Calculated properties

an m-ZrO2 (-111) slab in vacuum (P21/c, 3 cation layers) (double-sided H2O adsorption, 4 per side per 44 Å² cell) was studied in one-shot HSE06 on r2SCAN+rVV10 orbitals and geometries (remark: not checked against measurements; some molecules are loosely bound and turn easily; sensitive to the arrangement of H), where its ionisation potential shift relative to the clean slab (measured from the bulk valence band maximum, averaged over the two faces) equals -1.05 eV.

an m-HfO2 (110) slab in vacuum (P21/c, 8 cation layers) (double-sided H2O adsorption, 4 per side per 38 Å² cell) was studied in one-shot HSE06 on r2SCAN+rVV10 orbitals and geometries (remark: not checked against measurements; some molecules are loosely bound and turn easily; sensitive to the arrangement of H), where its ionisation potential shift relative to the clean slab (measured from the bulk valence band maximum, averaged over the two faces) equals 0.49 eV.

Within one-shot HSE06 on r2SCAN+rVV10 orbitals and geometries, a free-standing (101) film of 8 cation layers cut from polar orthorhombic (Pca21) Hf0.5Zr0.5O2 (polar axis c, Hf and Zr in alternate planes, with 1 × (O replaced by 2 F) on each face per 37 Å² cell) (remark: not checked against measurements; it may have no barrier to the lower form; only metastable) is found to have an ionisation potential shift relative to the clean slab (measured from the bulk valence band maximum, averaged over the two faces) of 1.77 eV.